Calculated properties

## isolated system of one neutral iron atom and one neutral barium atom, lowest-energy electronic solution found
scalar-relativistic r²SCAN results
energy of the next electron configuration found above the lowest at 1.6 Å separation: 0.06 eV
energy of the next electron configuration found above the lowest at 1.8 Å separation: 0.24 eV
energy of the next electron configuration found above the lowest at 2.2 Å separation: 0.13 eV